{"compound": "MgSiO3 with an amorphous structure", "system": "reaction Mg-O + HCl → Mg-Cl + H-O of one molecule with one Mg-O bond, typical-bond average, N = 3", "method": "r²SCAN on r²SCAN+rVV10 geometries", "remark": "the same calculation in r2SCAN+rVV10 missed its lab check on reaction energies; a learned potential made the glass; the search is unsure in glasses with a metal; many such bonds gave no path; includes a settling of the glass itself; at some sites it includes a lasting rearrangement of the glass; at some sites it includes a settling of the glass itself", "reaction energy relative to the gas-phase molecule and the pristine glass (negative = exothermic) [eV]": 0.55}
{"compound": "AlN(0001) with a 75:25 NH2/NH3 termination of the top Al atoms", "system": "one impact of a neutral 25 eV Ar atom, normal incidence, aimed 0.1 Å from the highest Al atom, on a line passing 0.75 Å from H 0.6 Å above the top and 0.90 Å from H 0.5 Å above the top, slab at 0 K, depth measured below the host's highest atom, negative above it", "method": "r²SCAN molecular dynamics", "remark": "the total energy wasn't well conserved; one trajectory, not a mean", "potential energy change at 1.2 fs [eV]": -0.02, "potential energy change at 7.1 fs [eV]": 0.18, "potential energy change at 13 fs [eV]": 2.09, "potential energy change at 20.3 fs [eV]": 8.46, "potential energy change at 32.4 fs [eV]": 9.06, "potential energy change at 56.9 fs [eV]": 14.32}
{"compound": "o-hafnium(IV) oxide", "space_group": "Pca21, no. 29", "system": "Ta_Hf-Al_Hf pair, charge +1, spin 1/2, about C1 symmetry, nucleus: Al with 6 O at 1.91 to 1.99 Å, part of the defect, 1.95 Å from the atom with the most spin", "method": "r²SCAN on HSE06 geometries", "remark": "the electron may be partly the host's own", "²⁷Al CQ [MHz]": 3.04, "Voronoi spin population of the atom [electrons]": -0.009}
{"compound": "inward diffusion of N at the Al-terminated NiAl(100) surface", "system": "the most weakly bound atom of an adsorbed layer of 10.6 N atoms/nm² (7 per cell), with the others left on the surface, from its most stable site on the surface to that up to 2.15 Å deep", "method": "r²SCAN+rVV10 + harmonic transition-state theory on rescaled rev-vdW-DF2 geometries and vibrations", "remark": "not checked against measurements", "lg(k/s⁻¹) at 200 °C": -46.9, "lg(k/s⁻¹) at 300 °C": -36.4, "lg(k/s⁻¹) at 400 °C": -29.1}